Simulation summary

When C15H10Br4N2 (space group P-1) is calculated with r²SCAN+rVV10, the splitting of the top two valence bands is 0.04 eV.
When orthorhombic SnLi$_2$TeO$_6$ (space group Pnn2) is calculated with DFT-r2SCAN, the splitting of the top two valence bands is 0.10 eV.
We ran DFT-r2SCAN on monoclinic Zn$_2$BaF$_6$ (space group C2/m) and found that its splitting of the top two valence bands is 0.10 eV.
When PbS (space group P21/m) is calculated with r²SCAN+rVV10, the splitting of the top two valence bands is 0.46 eV.
We ran r²SCAN+rVV10 on rhombohedral InY$_3$K$_4$S$_8$ (space group R$\bar{3}$m) and found that its splitting of the top two valence bands is 0.00 eV.
When monoclinic Li$_2$BiCO$_7$P (space group P2$_1$) is calculated with DFT-r2SCAN, the splitting of the top two valence bands is 0.00 eV.
We ran r²SCAN+rVV10 on monoclinic PdCd$_2$Cl$_8$ (space group C2/m) and found that its splitting of the top two valence bands is 0.01 eV.
We ran r²SCAN+rVV10 on monoclinic AuYTe$_2$ (space group Cm) and found that its splitting of the top two valence bands is 0.23 eV.
We ran r²SCAN+rVV10 on AgCu2NbSe4 (space group P-42m) and found that its splitting of the top two valence bands is 0.00 eV.
When BaAg2SiTeSe3 (space group Cm) is calculated with r²SCAN+rVV10, the splitting of the top two valence bands is 1.31 eV.
We ran r²SCAN+rVV10 on tetragonal Cs$_2$TeI$_2$Cl$_4$ (space group I4/mmm) and found that its splitting of the top two valence bands is 0.76 eV.
When orthorhombic PbCs$_2$GeO$_4$ (space group Pmmn) is calculated with DFT-r2SCAN, the splitting of the top two valence bands is 0.00 eV.
We ran r²SCAN+rVV10 on trigonal ScAgP$_2$S$_6$ (space group P$\bar{3}$1c) and found that its splitting of the top two valence bands is 0.00 eV.
We ran DFT-r2SCAN on tetragonal BeS (space group P4$_2$/mnm) and found that its splitting of the top two valence bands is 0.00 eV.
When SrB2O4 (space group Pbcn) is calculated with DFT-r2SCAN, the splitting of the top two valence bands is 0.00 eV.
When cubic OsLaNaH$_6$ (space group F$\bar{4}$3m) is calculated with DFT-r2SCAN, the splitting of the top two valence bands is 0.00 eV.